DFT results

TASK gives Ge_{As} (next to 2 Al and 2 B) in monoclinic Al3B2As5 (Cm, #8) (1-in-25 replacement) a calculated widest gap near the Fermi level of 1.414 eV and a calculated gap between filled and empty levels of 0.000 eV. DFT (r2SCAN) gives Ga_{Si} in trigonal Sr3Fe3Si2NbO14 (P321, #150) (1-in-6 replacement) (remark: not the ground state) a net spin moment of the cell of 44 μB and a largest spin moment on one atom of 3.866 μB. DFT (PBEsol) gives Be_{Si} (site 1 of 2) in triclinic SiO2 (P-1, #2) (1-in-12 replacement) a substitution energy of 6.12 eV. HSE03+SOC gives the (100) facet of tetragonal BaPt2Al2 intermetallic (P4/nmm, #129) (film thickness 8.9 Å) (remark: doubtful: it includes the strain energy of another functional's geometry) a surface energy of 0.83 J/m². hybrid DFT (HSE06) predicts that Li_{i}^{0} in trigonal cadmium mercury zinc sulfide Cd2HgZn3S6 (P3m1, #156) (36-atom cell, μi = μi(pure element)) (remark: doubtful: it includes the strain energy of another functional's geometry) has a formation energy of 0.50 eV. DFT (PBEsol) gives Zr substituting for Hf in HfGe2 (C2/c) (1 in 10) a density of states within about 0.4 eV of the Fermi level of 0.285 states/eV per atom. MACE-MPA-0 (machine-learned potential) predicts that RbNa2SbO4 (I-42m) has a volume of 17.9 Å³ per atom. hybrid DFT (HSE06) gives tetragonal AgSn4 intermetallic (P4/nbm, #125) (remark: doubtful) a density of states within about 0.2 eV of the Fermi level of 0.359 states/eV per atom. DFT (LDA) gives the (10-10) facet of trigonal Pt3Pd2Cu intermetallic (P-3m1, #164) (film thickness 7.1 Å) a work function of 5.62 eV. SevenNet-l3i5+D3(BJ) (machine-learned potential) gives triclinic KC2N5H4O6 (P1, #1) (remark: doubtful: it relaxed to a cell whose proportions differ from the given one's by over 8%) a bulk modulus of 15 GPa. DFT (PBEsol) predicts that a (001) film of PtNi2 intermetallic (approximately 11 Å thick, with Cu on the outermost Ni sites) (remark: doubtful) has a net magnetic moment of 0.46 μB per atom. r²SCAN+D3(BJ) predicts that NaIBr2 (P63/mmc) has a volume of 35.7 Å³ per atom.